Relaxed structures from a DFT study of interstitial H near the interface of SiO2 on Si(111)

They can include metastable forms and reference structures, such as a clean host or a free molecule. Learned potentials proposed many of the starting structures, and made any amorphous part.

A periodic cell (H7O85Si182, charge +1), relaxed in r2SCAN:
274
Lattice="11.5491 0 0 0 13.3358 0 -0.2515 0.7446 30.4363" pbc="T T T"
Si 7.603 0.192 0.631
Si 9.522 3.609 0.564
Si 11.432 0.272 0.684
Si 1.948 3.445 0.731
Si 0.025 6.883 0.736
Si 3.741 6.923 0.747
Si 1.846 10.265 0.709
Si 5.602 10.322 0.697
Si 9.582 10.253 0.676
Si 3.773 0.381 0.765
Si 5.661 3.588 0.811
Si 7.602 6.837 0.848
Si 7.584 9.154 1.345
Si 7.63 2.449 1.392
Si 11.449 2.498 1.427
Si 1.843 12.511 1.422
Si 1.887 5.705 1.494
Si 9.598 5.794 1.479
Si 3.743 9.145 1.519
Si 11.486 9.124 1.48
Si 5.665 12.517 1.494
Si 9.532 12.466 1.468
Si 5.645 5.803 1.581
Si 3.807 2.488 1.744
Si 7.609 9.148 3.749
Si 7.634 2.461 3.784
Si 11.462 2.485 3.809
Si 9.576 5.793 3.836
Si 11.47 9.132 3.833
Si 1.84 12.49 3.8
Si 9.538 12.474 3.825
Si 1.864 5.764 3.856
Si 5.674 5.811 3.912
Si 3.765 9.144 3.865
Si 5.683 12.492 3.851
Si 3.782 2.478 4.035
Si 9.545 1.361 4.607
Si 7.631 4.687 4.596
Si 11.478 4.684 4.646
Si 1.841 8.007 4.611
Si 5.703 8.05 4.628
Si 9.527 8.033 4.59
Si 3.752 11.377 4.626
Si 7.611 11.355 4.596
Si 11.468 11.365 4.599
Si 1.814 1.354 4.652
Si 5.732 1.358 4.672
Si 3.769 4.708 4.728
Si 1.825 1.351 7.011
Si 5.72 1.355 7.016
Si 9.545 1.362 6.972
Si 7.633 4.698 6.959
Si 11.477 4.693 6.995
Si 1.846 8.02 6.966
Si 5.705 8.046 6.986
Si 9.537 8.033 6.964
Si 3.762 11.372 6.989
Si 7.622 11.356 6.961
Si 11.466 11.366 6.961
Si 3.773 4.704 7.055
Si 1.83 10.244 7.747
Si 7.634 0.233 7.773
Si 11.448 0.238 7.786
Si 3.77 0.256 7.785
Si 1.839 3.578 7.789
Si 5.718 3.587 7.767
Si 9.544 3.585 7.756
Si 3.774 6.936 7.778
Si 7.619 6.92 7.769
Si 11.468 6.924 7.756
Si 5.694 10.266 7.77
Si 9.545 10.254 7.76
Si 1.846 3.583 10.136
Si 5.728 3.589 10.112
Si 9.547 3.593 10.106
Si -0.067 6.927 10.118
Si 3.776 6.927 10.126
Si 7.621 6.926 10.137
Si 1.826 10.239 10.104
Si 5.7 10.265 10.13
Si 9.55 10.26 10.129
Si 7.626 13.571 10.126
Si 11.447 13.575 10.147
Si 3.773 0.258 10.153
Si 3.795 2.506 10.893
Si 7.642 2.458 10.893
Si 11.454 2.476 10.895
Si 1.855 5.807 10.912
Si 5.688 5.801 10.913
Si 9.558 5.82 10.889
Si 11.455 9.135 10.94
Si 3.761 9.153 10.881
Si 7.628 9.157 10.917
Si 1.833 12.453 10.887
Si 5.7 12.477 10.942
Si 9.521 12.47 10.963
Si -0.086 2.481 13.24
Si 3.813 2.534 13.24
Si 7.659 2.455 13.243
Si 9.577 5.825 13.239
Si 3.758 9.152 13.222
Si 1.828 12.44 13.234
Si 1.869 5.804 13.275
Si 5.684 5.791 13.274
Si -0.104 9.129 13.318
Si 7.635 9.164 13.282
Si 5.698 12.48 13.313
Si 9.498 12.482 13.339
Si 1.882 1.366 13.851
Si 7.657 4.69 13.942
Si 5.689 8.04 13.949
Si 5.712 1.398 14.032
Si -0.063 4.698 14.04
Si 1.859 8.025 14.039
Si 3.757 11.352 14.044
Si 9.568 1.38 14.126
Si 9.508 8.01 14.13
Si 11.425 11.368 14.066
Si 3.764 4.721 14.182
Si 7.586 11.35 14.194
Si 1.925 1.347 16.135
Si 7.687 4.66 16.258
Si 5.689 8.043 16.267
Si 5.71 1.414 16.377
Si -0.031 4.711 16.395
Si 1.879 8.031 16.39
Si 3.726 11.344 16.399
Si 11.374 11.369 16.424
Si 9.603 1.405 16.523
Si 9.472 7.954 16.528
Si 3.766 4.727 16.629
Si 7.548 11.335 16.622
Si 1.748 10.257 17.098
Si 0.069 13.624 17.082
Si 3.793 13.588 17.05
Si 1.81 3.453 17.164
Si 5.794 3.645 17.17
Si 7.45 6.798 17.157
Si -0.044 6.94 17.173
Si 7.604 13.648 17.183
Si 9.6 3.674 17.256
Si 3.842 7.043 17.291
Si 5.556 10.158 17.277
Si 9.498 10.17 17.308
H 3.748 13.626 18.53
O 1.535 2.995 18.747
O 6.924 6.495 18.724
O 1.565 10.222 18.735
O 0.554 13.782 18.667
O 7.42 0.534 18.816
O 6.128 3.894 18.785
O 9.683 3.893 18.905
O 4.1 7.444 18.912
O 5.254 9.848 18.91
O 9.59 9.958 18.973
Si 0.141 6.782 19.496
Si 1.206 1.632 19.559
Si 6.555 5.199 19.65
Si 4.505 8.729 19.829
H 1.145 5.756 19.872
O 10.214 6.275 20.036
O 7.965 11.667 20.106
Si 9.491 4.82 20.229
O 0.666 8.178 20.246
Si 1.593 9.533 20.174
Si 8.041 13.283 20.164
O 2.543 1.095 20.293
Si 8.929 10.403 20.368
O 9.561 13.766 20.35
O 7.897 4.925 20.511
O 3.136 9.205 20.546
O 0.134 1.917 20.732
O 5.292 5.456 20.653
O 7.994 9.244 21.05
O 5.502 8.496 21.145
O 1.09 10.611 21.253
Si 10.655 0.892 21.441
O 7.233 13.791 21.435
O 4.786 1.382 21.544
O 10.119 4.167 21.547
O 10.03 10.732 21.479
Si 3.186 1.466 21.715
H 1.256 7.281 21.94
Si 6.676 9.229 21.943
O -0.125 12.901 21.945
Si -0.123 11.293 22.054
O 2.764 2.967 22.166
Si 5.147 5.614 22.248
Si 6.062 0.917 22.397
O 6.573 6.319 22.634
O 6.31 10.621 22.641
O 10.025 1.774 22.655
O 3.887 6.514 22.74
O 1.223 6.668 22.682
Si 10.451 3.338 22.875
O 2.679 13.776 22.872
O 5.161 4.217 23.05
O 0.446 3.424 23.241
O 6.622 2.086 23.342
O 5.636 13.036 23.354
Si 2.007 3.393 23.543
O 7.18 8.458 23.518
Si 2.5 6.341 23.609
O -0.018 10.855 23.589
Si 6.029 11.604 23.915
Si 5.996 3.34 24.114
O 2.474 4.811 24.096
Si 7.025 6.807 24.072
H 7.567 9.134 24.1
O 9.712 3.986 24.15
Si 2.272 0.711 24.427
O 8.464 6.342 24.616
O 2.353 2.3 24.683
O 0.747 13.605 24.666
O 7.218 4.163 24.753
O 4.803 11.066 24.792
O 7.353 11.638 24.861
H 9.86 13.067 24.866
O 2.376 7.177 24.996
Si 0.707 10.589 24.999
O 2.292 10.876 24.95
Si 8.68 4.758 25.075
O 5.788 6.624 25.081
O 5.029 2.9 25.322
O 0.554 9.037 25.341
O 3.299 13.248 25.387
Si 3.527 11.661 25.604
Si 11.105 13.075 25.632
Si 1.456 7.931 26.091
O 0.022 11.575 26.081
Si 7.554 11.938 26.465
O 9.079 4.668 26.626
Si 5.731 6.251 26.688
O 7.527 13.511 26.807
O 10.923 0.672 26.923
Si 5.083 3.238 26.909
O 8.954 11.255 26.891
O 5.82 4.685 27.039
O 0.343 7.102 26.954
O 7.053 7.029 27.148
O 2.467 8.578 27.186
O 3.762 11.42 27.184
O 4.357 6.775 27.299
O 6.363 11.221 27.25
O 3.627 3.308 27.568
O 5.903 2.08 27.661
O 8.464 2.411 27.753
O 10.919 3.167 27.818
O 10.645 9.347 27.811
Si 7.301 1.33 27.929
O 1.554 1.775 27.904
Si 9.4 3.706 27.902
Si -0.045 1.67 28.04
Si 3.744 8.07 28.038
O 4.894 9.2 28.024
Si 5.018 10.808 28.012
O 9.474 7.028 28.099
Si 10.921 7.756 28.085
Si 9.329 10.25 28.108
Si 7.98 7.608 28.313
O 8.079 9.219 28.257
Si 2.683 2.629 28.685
O 9.171 4.421 29.334
O 7.316 0.723 29.42
O 11.073 1.068 29.472
O 0.029 7.573 29.537
O 3.356 7.679 29.538
O 9.473 11.106 29.46
O 5.08 11.339 29.519
O 3.513 1.569 29.597
O 1.985 3.811 29.567
O 7.259 7.195 29.675
H 1.613 10.959 29.652
H 5.248 4.352 29.764

A periodic cell (H7O85Si182, charge +1), relaxed in r2SCAN:
274
Lattice="11.5491 0 0 0 13.3358 0 -0.2515 0.7446 30.4363" pbc="T T T"
Si 7.585 0.177 0.637
Si 9.515 3.61 0.574
Si 9.575 10.246 0.647
Si 11.422 0.273 0.678
Si 1.942 3.438 0.721
Si 0.015 6.871 0.677
Si 3.715 6.927 0.659
Si 1.84 10.265 0.695
Si 5.59 10.3 0.67
Si 3.761 0.374 0.755
Si 5.658 3.581 0.795
Si 7.601 6.831 0.826
Si 7.581 9.147 1.327
Si 7.624 2.44 1.388
Si 11.444 2.496 1.427
Si 11.48 9.112 1.446
Si 1.832 12.508 1.417
Si 1.88 5.705 1.452
Si 5.625 5.809 1.528
Si 9.596 5.796 1.473
Si 3.732 9.131 1.495
Si 5.648 12.496 1.482
Si 9.525 12.457 1.456
Si 3.805 2.483 1.732
Si 7.611 9.145 3.733
Si 7.634 2.456 3.777
Si 11.465 2.482 3.806
Si 1.866 5.765 3.822
Si 9.58 5.795 3.828
Si 3.764 9.136 3.843
Si 11.471 9.125 3.806
Si 1.84 12.487 3.794
Si 5.679 12.482 3.839
Si 9.538 12.468 3.813
Si 5.667 5.813 3.871
Si 3.785 2.475 4.024
Si 1.818 1.352 4.646
Si 9.547 1.356 4.598
Si 7.627 4.69 4.572
Si 11.485 4.686 4.632
Si 1.841 8.003 4.594
Si 5.704 8.046 4.609
Si 9.53 8.033 4.581
Si 3.752 11.368 4.616
Si 7.61 11.35 4.587
Si 11.469 11.358 4.586
Si 5.733 1.35 4.662
Si 3.77 4.709 4.705
Si 7.637 4.7 6.94
Si 11.473 11.364 6.95
Si 1.836 1.353 7.007
Si 5.728 1.352 7.008
Si 9.553 1.358 6.964
Si 3.782 4.707 7.037
Si 11.489 4.695 6.984
Si 1.856 8.02 6.952
Si 5.713 8.046 6.972
Si 9.549 8.035 6.958
Si 3.77 11.371 6.981
Si 7.628 11.354 6.956
Si 9.553 3.586 7.737
Si 1.838 10.244 7.737
Si 7.643 0.231 7.771
Si 11.46 0.239 7.78
Si 3.78 0.256 7.784
Si 1.852 3.582 7.784
Si 5.726 3.588 7.755
Si 3.784 6.937 7.768
Si 7.627 6.92 7.756
Si 11.481 6.925 7.751
Si 5.7 10.263 7.769
Si 9.554 10.256 7.757
Si 1.867 3.589 10.136
Si 5.743 3.591 10.103
Si 9.563 3.591 10.091
Si -0.043 6.931 10.116
Si 3.797 6.931 10.12
Si 7.634 6.929 10.127
Si 1.842 10.247 10.093
Si 5.71 10.27 10.136
Si 9.566 10.27 10.128
Si -0.083 13.576 10.144
Si 7.642 13.572 10.127
Si 3.79 0.262 10.155
Si -0.076 2.482 10.887
Si 3.815 2.512 10.901
Si 7.658 2.461 10.888
Si 1.883 5.812 10.918
Si 5.706 5.8 10.913
Si 9.577 5.82 10.865
Si -0.073 9.143 10.931
Si 3.764 9.154 10.883
Si 7.647 9.159 10.91
Si 1.853 12.457 10.895
Si 5.715 12.483 10.951
Si 9.543 12.479 10.972
Si -0.062 2.467 13.239
Si 7.682 2.46 13.239
Si 9.602 5.825 13.214
Si 3.775 9.169 13.231
Si 1.855 12.444 13.245
Si 3.841 2.542 13.253
Si 1.921 5.81 13.292
Si 5.712 5.794 13.276
Si -0.075 9.151 13.312
Si 7.644 9.183 13.275
Si 5.72 12.492 13.324
Si 9.53 12.496 13.351
Si 1.912 1.371 13.869
Si 7.692 4.693 13.94
Si 5.702 8.046 13.937
Si -0.028 4.705 13.991
Si 5.739 1.411 14.053
Si 9.585 1.399 14.148
Si 1.868 8.032 14.058
Si 9.541 8.014 14.079
Si -0.094 11.379 14.093
Si 3.782 11.363 14.075
Si 3.81 4.722 14.229
Si 7.615 11.367 14.195
Si 1.959 1.344 16.156
Si 5.69 8.077 16.244
Si 7.747 4.672 16.253
Si 5.748 1.429 16.402
Si 0.029 4.65 16.372
Si 3.766 11.352 16.436
Si 9.449 7.983 16.501
Si 1.937 8.07 16.46
Si 11.408 11.379 16.455
Si 9.622 1.439 16.552
Si 7.592 11.351 16.61
Si 3.846 4.734 16.7
Si -0.05 6.922 16.762
Si 7.431 6.809 17.112
Si 0.077 13.644 17.091
Si 3.831 13.6 17.079
Si 1.889 3.444 17.199
Si 5.897 3.652 17.231
Si 1.78 10.3 17.188
Si 7.634 13.656 17.208
Si 9.649 3.717 17.311
Si 5.619 10.177 17.288
Si 9.527 10.184 17.322
Si 3.899 7.052 17.361
H 3.775 13.651 18.558
O 0.52 0.468 18.675
O 6.87 6.562 18.657
O 7.429 0.523 18.83
O 1.532 3.001 18.762
O 6.38 3.912 18.804
O 1.621 10.257 18.814
O 9.842 4.029 18.928
O 4.152 7.5 18.948
O 5.389 9.851 18.905
O 9.555 9.876 18.948
Si 1.173 1.642 19.584
Si 6.69 5.275 19.657
H 1.633 5.866 19.85
Si 4.656 8.761 19.883
O 8.029 11.647 20.058
Si 8.039 13.253 20.186
O 2.499 1.059 20.288
Si 9.691 4.878 20.32
O 0.866 8.222 20.335
Si 1.749 9.59 20.276
O 8.117 5.248 20.416
O 10.752 6.134 20.378
Si 8.963 10.369 20.376
O 9.535 13.798 20.391
O 5.397 5.39 20.632
O 3.311 9.327 20.574
O 0.089 1.956 20.732
Si 0.735 6.642 20.721
O 5.647 8.455 21.139
O 8.082 9.253 21.133
O 1.243 10.672 21.347
O 10.171 10.754 21.344
O 7.179 13.707 21.436
Si 10.65 0.897 21.468
O 4.75 1.343 21.511
O 9.971 4.021 21.631
Si 3.158 1.427 21.709
O -0.06 12.931 21.895
Si -0.052 11.327 22.039
O 2.708 2.929 22.13
Si 6.777 9.161 22.094
Si 5.167 5.535 22.236
O 1.212 6.454 22.274
Si 6.003 0.845 22.392
O 3.844 6.431 22.598
H 10.044 8.117 22.607
O 6.308 10.625 22.599
O 10.038 1.692 22.743
O 6.594 6.136 22.672
O 2.651 13.752 22.872
Si 10.402 3.266 22.976
O 5.087 4.128 23.031
O 0.414 3.402 23.242
H 10.489 8.02 23.194
O 6.571 2.018 23.324
O 5.534 12.976 23.33
Si 2.406 6.277 23.38
Si 1.98 3.36 23.522
O 7.129 8.411 23.502
O -0.056 10.932 23.586
Si 6.011 11.553 23.89
O 2.426 4.805 24.02
Si 7.012 6.883 24.028
Si 5.956 3.28 24.1
O 9.709 3.933 24.254
Si 2.257 0.696 24.43
O 8.406 6.292 24.631
O 2.354 2.29 24.669
O 2.122 7.216 24.675
O 0.722 13.63 24.672
O 7.196 4.051 24.751
O 4.785 11.019 24.79
O 7.313 11.731 24.847
O 2.254 10.865 24.941
H 9.83 13.087 24.867
O 5.765 6.594 25.046
Si 0.662 10.626 24.992
Si 8.608 4.734 25.094
O 4.995 2.846 25.321
O 0.453 9.078 25.315
O 3.278 13.224 25.382
Si 3.512 11.631 25.582
Si 11.073 13.1 25.631
Si 1.376 7.918 25.939
O 0.001 11.608 26.092
Si 7.528 11.945 26.441
Si 5.714 6.226 26.631
O 8.987 4.644 26.66
O 7.53 13.511 26.832
O 10.887 0.703 26.919
Si 5.078 3.221 26.895
O 0.306 7.098 26.87
O 8.928 11.254 26.873
O 5.817 4.662 27.011
O 2.476 8.492 26.989
O 7.004 7.02 27.148
O 6.344 11.226 27.244
O 3.731 11.398 27.17
O 4.327 6.707 27.271
O 3.624 3.301 27.568
O 5.897 2.077 27.674
O 10.898 3.192 27.83
O 10.627 9.345 27.792
O 1.532 1.787 27.889
O 8.465 2.386 27.857
Si 9.369 3.709 27.924
Si 3.709 8.034 27.933
O 4.858 9.166 27.942
Si 7.285 1.314 27.951
Si -0.068 1.692 28.032
O 9.452 7.023 28.042
Si 10.898 7.747 28.02
Si 4.997 10.774 27.971
Si 9.305 10.245 28.077
Si 7.96 7.601 28.276
O 8.06 9.213 28.257
Si 2.671 2.623 28.67
O 9.168 4.445 29.355
O 9.462 11.099 29.438
O 7.264 14.022 29.439
O 11.072 1.08 29.472
O 0.007 7.543 29.48
O 3.279 7.719 29.454
O 5.053 11.269 29.497
O 3.487 1.555 29.591
O 1.979 3.804 29.563
H 1.613 10.973 29.639
H 5.251 4.322 29.749
O 7.283 7.179 29.664

A periodic cell (H7O85Si182, charge -1), relaxed in r2SCAN:
274
Lattice="11.5491 0 0 0 13.3358 0 -0.2515 0.7446 30.4363" pbc="T T T"
Si 7.62 0.2 0.631
Si 9.525 3.646 0.551
Si 9.602 10.267 0.631
Si 11.448 0.287 0.654
Si 1.959 3.468 0.723
Si 0.046 6.92 0.721
Si 3.76 6.941 0.739
Si 1.862 10.279 0.708
Si 5.6 10.354 0.697
Si 3.78 0.4 0.756
Si 5.676 3.605 0.801
Si 7.634 6.867 0.809
Si 7.597 9.181 1.312
Si 7.644 2.464 1.381
Si 11.455 2.517 1.4
Si 1.854 12.526 1.415
Si 1.901 5.728 1.483
Si 9.621 5.826 1.473
Si 3.756 9.159 1.525
Si 11.497 9.15 1.481
Si 5.676 12.543 1.502
Si 9.554 12.476 1.45
Si 5.676 5.826 1.553
Si 3.819 2.508 1.734
Si 7.624 9.164 3.722
Si 7.648 2.474 3.772
Si 11.475 2.497 3.785
Si 1.878 5.777 3.842
Si 9.594 5.811 3.826
Si 11.483 9.148 3.829
Si 1.855 12.502 3.792
Si 9.557 12.482 3.807
Si 5.697 5.825 3.887
Si 3.778 9.155 3.864
Si 5.696 12.509 3.852
Si 3.797 2.491 4.025
Si 1.826 1.367 4.64
Si 9.561 1.371 4.591
Si 7.649 4.7 4.585
Si 11.493 4.694 4.634
Si 1.853 8.018 4.607
Si 9.538 8.049 4.582
Si 5.722 8.062 4.614
Si 3.766 11.389 4.625
Si 7.627 11.366 4.583
Si 11.484 11.378 4.598
Si 5.746 1.374 4.67
Si 3.788 4.723 4.711
Si 7.648 4.706 6.948
Si 7.639 11.361 6.949
Si 1.838 1.358 7
Si 5.734 1.364 7.012
Si 9.561 1.368 6.956
Si -0.058 4.699 6.982
Si 3.79 4.712 7.039
Si 1.86 8.025 6.96
Si 9.551 8.042 6.955
Si 5.723 8.051 6.972
Si 3.776 11.378 6.985
Si 11.48 11.372 6.957
Si 9.558 3.591 7.746
Si 11.48 6.929 7.75
Si 1.844 10.248 7.745
Si 7.651 0.239 7.761
Si 11.461 0.245 7.78
Si 3.784 0.263 7.781
Si 1.854 3.585 7.779
Si 5.734 3.596 7.761
Si 3.791 6.941 7.768
Si 7.634 6.926 7.764
Si 5.711 10.27 7.762
Si 9.559 10.26 7.759
Si 3.787 0.258 10.149
Si 1.858 3.583 10.126
Si 5.741 3.591 10.105
Si 9.561 3.594 10.096
Si -0.053 6.927 10.111
Si 3.794 6.925 10.115
Si 7.636 6.928 10.133
Si 1.84 10.236 10.1
Si 5.717 10.263 10.121
Si 9.564 10.261 10.128
Si 7.645 13.572 10.114
Si 11.459 13.575 10.14
Si -0.084 2.474 10.891
Si 3.808 2.508 10.886
Si 7.656 2.458 10.885
Si 1.872 5.806 10.903
Si 5.704 5.801 10.913
Si 9.573 5.82 10.886
Si -0.08 9.133 10.942
Si 3.778 9.149 10.875
Si 7.643 9.157 10.921
Si 1.844 12.451 10.882
Si 5.721 12.477 10.929
Si 9.535 12.47 10.967
Si -0.081 2.472 13.237
Si 3.822 2.531 13.232
Si 7.671 2.451 13.234
Si 9.593 5.822 13.234
Si 3.775 9.141 13.214
Si 1.837 12.429 13.227
Si 1.887 5.798 13.264
Si 5.701 5.787 13.273
Si -0.091 9.119 13.32
Si 7.651 9.157 13.288
Si 5.725 12.474 13.296
Si 9.51 12.474 13.345
Si 1.891 1.357 13.838
Si 7.676 4.684 13.941
Si 5.721 1.391 14.015
Si -0.045 4.69 14.028
Si 1.876 8.016 14.039
Si 5.705 8.034 13.959
Si 3.782 11.349 14.012
Si 9.569 1.374 14.136
Si 9.522 8 14.144
Si -0.114 11.355 14.077
Si 3.78 4.717 14.183
Si 7.6 11.341 14.211
Si 1.922 1.327 16.119
Si 7.71 4.645 16.256
Si 5.703 8.03 16.277
Si 5.707 1.401 16.355
Si -0.006 4.701 16.377
Si 1.893 8.014 16.387
Si 3.757 11.333 16.353
Si 11.377 11.34 16.438
Si 9.586 1.393 16.537
Si 9.493 7.927 16.544
Si 3.784 4.723 16.631
Si 7.561 11.313 16.645
Si 3.793 13.569 17.024
Si 1.829 3.434 17.143
Si 1.789 10.254 17.059
Si 0.054 13.605 17.059
Si 5.812 3.627 17.156
Si 7.46 6.774 17.168
Si -0.017 6.912 17.188
Si 7.577 13.629 17.201
Si 9.632 3.67 17.259
Si 3.858 7.042 17.316
Si 5.559 10.142 17.292
Si 9.504 10.135 17.356
H 3.749 13.602 18.504
O 0.52 13.782 18.633
O 1.555 2.974 18.715
O 6.919 6.449 18.716
O 1.739 10.26 18.683
O 7.31 0.513 18.815
O 6.16 3.853 18.761
O 9.761 3.921 18.891
O 4.122 7.434 18.92
O 5.226 9.84 18.898
O 9.581 9.892 18.997
Si 1.179 1.623 19.539
Si 0.159 6.847 19.531
Si 6.574 5.15 19.658
Si 4.527 8.716 19.878
H 1.171 5.854 19.963
O 10.217 6.321 20.009
O 8.039 11.669 20.014
O 0.598 8.315 20.103
Si 1.624 9.584 20.141
O 2.497 1.026 20.245
Si 9.539 4.848 20.223
Si 7.985 13.269 20.157
O 9.459 0.559 20.28
Si 8.936 10.383 20.411
O 7.942 4.88 20.469
O 3.138 9.186 20.555
O 0.077 1.97 20.655
O 5.323 5.347 20.671
O 5.542 8.463 21.13
O 7.965 9.293 21.093
O 1.096 10.741 21.101
Si 10.579 0.958 21.374
O 4.749 1.302 21.507
O 10.194 4.246 21.548
O 10.068 10.74 21.476
O 7.156 13.647 21.456
Si 3.15 1.393 21.673
O 11.356 12.972 21.825
Si -0.082 11.366 22.011
O 2.728 2.913 22.052
Si 6.681 9.17 22.076
Si 5.213 5.487 22.285
Si 5.98 0.796 22.414
O 9.931 1.837 22.576
O 6.185 10.601 22.644
O 6.665 6.066 22.676
O 3.987 6.438 22.753
O 1.442 7.066 22.788
O 2.606 13.725 22.822
Si 10.448 3.357 22.867
O 5.129 4.076 23.072
O 0.442 3.298 23.22
H 0.94 7.725 23.291
O 6.578 1.955 23.352
O 5.466 12.954 23.36
Si 2.015 3.34 23.453
O 7.088 8.394 23.456
O 0.235 11.037 23.508
Si 2.618 6.361 23.65
O 2.413 4.796 23.919
Si 5.877 11.518 23.948
Si 7.033 6.88 24.009
Si 6.012 3.234 24.131
O 9.758 4.035 24.145
Si 2.216 0.683 24.386
O 2.452 2.279 24.59
O 8.431 6.317 24.625
O 0.651 13.775 24.617
O 7.266 4.014 24.756
O 4.64 10.991 24.828
O 7.196 11.7 24.893
H 9.823 13.101 24.867
O 0.783 8.788 25.044
Si 0.341 10.441 25.049
Si 8.662 4.757 25.053
O 5.811 6.601 25.062
H 10.451 10.008 25.137
O 2.601 6.961 25.161
O 2.063 10.755 25.206
O 5.071 2.824 25.377
O 3.166 13.167 25.362
Si 3.329 11.564 25.643
Si 11.086 13.134 25.614
Si 1.604 7.881 26.057
O 0.055 11.72 26.149
Si 7.5 11.986 26.457
O 9.073 4.655 26.616
Si 5.79 6.266 26.652
O 7.503 13.571 26.803
O 10.868 0.808 26.872
Si 5.117 3.253 26.931
O 8.916 11.34 26.897
O 5.849 4.697 27.028
O 0.456 7.14 26.987
O 7.127 7.007 27.131
O 2.55 8.593 27.179
O 3.719 11.455 27.233
O 6.354 11.307 27.344
O 4.471 6.808 27.371
O 3.651 3.341 27.582
O 5.921 2.137 27.768
O 8.491 2.424 27.841
O 10.701 9.402 27.768
O 1.549 1.825 27.891
O 10.931 3.238 27.905
Si 9.398 3.745 27.911
Si 7.312 1.35 27.952
Si -0.053 1.718 28.015
Si 10.993 7.814 28.048
Si 3.811 8.104 28.048
Si 9.364 10.294 28.035
Si 4.984 10.874 28.032
O 9.556 7.063 28.074
O 4.929 9.26 28.112
O 8.138 9.239 28.215
Si 8.052 7.629 28.262
Si 2.688 2.656 28.668
O 9.145 4.491 29.337
O 9.521 11.105 29.433
O 7.332 14.037 29.436
O 11.104 1.066 29.452
O 0.056 7.66 29.537
O 3.367 7.699 29.544
O 3.498 1.586 29.597
O 2.007 3.841 29.569
O 7.343 7.227 29.648
O 5.018 11.414 29.555
H 1.629 10.968 29.653
H 5.262 4.364 29.756
